Simulation summary

Calculations on Bi substituting for Al in Cu3Al [Pmmn] (1 in 8) with r²SCAN+SOC (remark: doubtful: it includes the strain energy of another functional's geometry) yield a substitutional energy of 2.56 eV. Calculations on orthorhombic ordered V<sub>3</sub>Te<sub>0.5</sub>Se<sub>1.5</sub> [No. 38] with vdW-DF3-opt2 (remark: doubtful: it includes the strain energy of another functional's geometry) yield a formation energy from the elements of -0.46 eV atom⁻¹. With HISS, we obtain for Fe3Ni4Al [I4/mmm] an average DOS within approximately ±0.4 eV of the Fermi level of 0.325 states/eV per atom, a spin polarisation near the Fermi level of -33.45 % and a maximum spin magnetic moment on a single atom of 3.272 μ_B. With MACE-MPA-0 (machine-learned potential), we obtain for the (110) surface plane of orthorhombic NbPt<sub>2</sub> [No. 71] (11.4 Å slab) a surface energy γ of 1.88 J m-2. With PET-OMat-S (machine-learned potential), we obtain for Cu7GaAl4 [P-1] an incompressibility of 115 GPa. Calculations on tetragonal WPd<sub>3</sub> [No. 139] with DFT-PBEsol yield an average DOS within approximately ±0.2 eV of the Fermi level of 0.658 states/eV per atom and a mean Fermi speed of 3.912 10⁵ m/s. Calculations on the (100) surface plane of orthorhombic K<sub>2</sub>TlPO<sub>4</sub> [No. 44] (8.5 Å slab) with MACE-MPA-0 (machine-learned potential) yield a surface energy γ of 0.46 J m-2. With DFT-PBEsol, we obtain for a neutral Mg vacancy in MgZr2Pt2 [P4/mbm] (30-atom cell) an average DOS within approximately ±0.4 eV of the Fermi level of 0.659 states/eV per atom.